DFT results

r2SCAN predicts that Si substituting for Ni in BaNiO2 (Cmcm) (1 in 8) has a total spin moment per cell of 2 μ_B and a highest spin moment of any atom of 0.991 μ_B. optB86b-vdW predicts that a silver dopant on a nickel site (Ag_Ni) in hexagonal BaNiO3 (P6_3mc) (site fraction 1/6) has a total spin moment per cell of 0.999 μ_B and a highest spin moment of any atom of 0.287 μ_B. r2SCAN gives Nb substituting for Sc in ScRhZn4 (F-43m) (1 in 4) a total spin moment per cell of 2 μ_B and a highest spin moment of any atom of 1.193 μ_B. LDA predicts that a tantalum dopant on a tungsten site (Ta_W) (next to 3 S and 3 Se) in trigonal S3SeW2 (P3m1) (25% Ta-doped) (remark: doubtful) has a total spin moment per cell of 0.000 μ_B and a highest spin moment of any atom of 0.000 μ_B. r2SCAN+rVV10 predicts that a phosphorus dopant on an oxygen site (P_O) (next to 3 Ga and 1 Ni) in orthorhombic Ga2NiO4 (Imma) (site fraction 1/16) (remark: not the ground state) has a total spin moment per cell of 7 μ_B and a highest spin moment of any atom of 1.683 μ_B. HSE06 gives a manganese dopant on a titanium site (Mn_Ti) (3-fold site) in trigonal Hf2N4Ti3 (P-3m1) (site fraction 1/12) (remark: doubtful) a total spin moment per cell of 1.663 μ_B. r2SCAN gives a neutral germanium vacancy (V_Ge) (site 2 of 2) in tetragonal Ge5N8Sn (I-4) (periodic cell with 28 atoms) a total spin moment per cell of 4 μ_B and a highest spin moment of any atom of 0.558 μ_B. PBEsol predicts that a nickel dopant on a ruthenium site (Ni_Ru) (site 1 of 3) in rhombohedral Ru3Si2Ta2 (R3m) (site fraction 1/12) (remark: doubtful: the moment doesn't fit the electron count, so bands are partly filled on this k-mesh) has a total spin moment per cell of 1.432 μ_B and a highest spin moment of any atom of 0.335 μ_B. PBEsol predicts that a zinc dopant on a molybdenum site (Zn_Mo) (site 2 of 2) in beta-MgMoO4 (C2/m) (site fraction 1/4) (remark: doubtful: the cell isn't fully relaxed) has a total spin moment per cell of 4 μ_B and a highest spin moment of any atom of 0.986 μ_B. PBEsol+SOC predicts that S substituting for O (2-fold site) in Sc2V2O7 (C2/m) (7.14% S) has a total spin moment per cell of 3.998 μ_B, a highest spin moment of any atom of 0.953 μ_B and a largest orbital moment magnitude on any atom of 0.024 μ_B. r2SCAN gives a neutral manganese vacancy (V_Mn) (site 1 of 2) in monoclinic Co2Mn3O8 (C2/m) (periodic cell with 26 atoms) a total spin moment per cell of 1 μ_B and a highest spin moment of any atom of 2.841 μ_B. r2SCAN predicts that a neutral strontium vacancy (Vac_Sr) (site 1 of 2) in orthorhombic N3Sr3V (Cmcm) (periodic cell with 28 atoms) has a total spin moment per cell of 2 μ_B and a highest spin moment of any atom of 0.469 μ_B. HISS predicts that a titanium dopant on a hafnium site (Ti_Hf) in tetragonal CCrHfN (P4/mmm) (site fraction 1/8) has a total spin moment per cell of 0.000 μ_B and a highest spin moment of any atom of 2.654 μ_B. LDA gives a neutral H vacancy (site 1 of 2) in Rb2H2SeO2Cl4 (Cmc21) (44-atom cell) a total spin moment per cell of 1 μ_B and a highest spin moment of any atom of 0.610 μ_B. PBEsol predicts that an antimony dopant on a tellurium site (Sb_Te) (site 1 of 4) in rhombohedral Cd4STe4Zn (R3m) (site fraction 1/16) (remark: doubtful: the moment doesn't fit the electron count, so bands are partly filled on this k-mesh) has a total spin moment per cell of 0.556 μ_B and a highest spin moment of any atom of 0.128 μ_B. PBEsol gives a neutral native cerium interstitial (Ce_i) in ceria (CeO2) (periodic cell with 24 atoms) a total spin moment per cell of 3.963 μ_B and a highest spin moment of any atom of 0.836 μ_B. r2SCAN gives a cobalt dopant on an iridium site (Co_Ir) in cubic In2IrRh (Fm-3m) (site fraction 1/8) (remark: doubtful) a total spin moment per cell of 1.154 μ_B. r2SCAN+D3(BJ) gives Zn substituting for Ga (next to 1 In and 3 Se) in In4Ga2TeSe5 (P3m1) (1 in 6) (remark: doubtful) a total spin moment per cell of 0.125 μ_B and a highest spin moment of any atom of 0.016 μ_B. DD-r2SCANH gives N substituting for O in MoOCl4 (I4) (1 in 4) a total spin moment per cell of 1 μ_B and a highest spin moment of any atom of 0.365 μ_B. r2SCAN gives a titanium dopant on an indium site (Ti_In) in tetragonal In2SSe2 (I4_1md) (site fraction 1/12) a total spin moment per cell of 1 μ_B and a highest spin moment of any atom of 0.786 μ_B. rVV10 gives Bi substituting for Te (site 3 of 8) in W2MoVTe8 (P3m1) (1 in 24) (remark: doubtful: the moment doesn't fit the electron count, so bands are partly filled on this k-mesh) a total spin moment per cell of 3.894 μ_B and a highest spin moment of any atom of 1.231 μ_B. PBEsol gives NbZn7Se8 (Cm) (close pair) (remark: doubtful) a total spin moment per cell of 5.926 μ_B and a highest spin moment of any atom of 1.680 μ_B. PBEsol gives Sn substituting for V (site 1 of 2) in MgV2ZrO6 (R3) (1 in 8) a total spin moment per cell of 15 μ_B and a highest spin moment of any atom of 1.659 μ_B. SCAN+rVV10 predicts that a tin dopant on a lithium site (Sn_Li) in antifluorite Li2O (6.25% Sn-doped) has a total spin moment per cell of 1 μ_B and a highest spin moment of any atom of 0.328 μ_B.